Simulation summary

1. F6 Mg2 Pb1 (P-31m): r²SCAN+rVV10 depth of the in-gap state of the self-trapped hole 3.00 eV, energy gain upon hole self-trapping 1.191 eV
2. Mo1 W1 Zr1 (Imma): DFT (r2SCAN) D_calc 11.17 g/cm³, energy relative to the most stable decomposition products 4 meV atom⁻¹, cohesion energy 6.56 eV/atom, density of states at the Fermi energy 0.46 per eV per atom
3. ordered GaSb0.75As0.25 (P-43m), interstitial zinc: the study of a defect (r²SCAN+rVV10, against HSE06's band edges) ΔHf of the defect at EF = E_VBM + Eg/2 in its most favorable growth limit 1.64 eV, interstitial formation energy at mid-gap (elemental reference) 1.64 eV
4. H3 O5 V2 (Cm): r²SCAN+D4 D_calc 3.61 g/cm³, energy relative to the most stable decomposition products 4 meV atom⁻¹; vs lab value: H3 O5 V2 (haggite, C2/m): density 3.53 g/cm³